First-principles data

Al<sub>7</sub>W<sub>8</sub>ReO<sub>32</sub> (P1) | r2SCAN+U | magnetic moment 0.0 μB per atom
Sr<sub>7</sub>Mg<sub>16</sub>NiO<sub>24</sub> (P1) | PBE0 | density 4.12 g/cm³ | energy above competing phases 115 meV/atom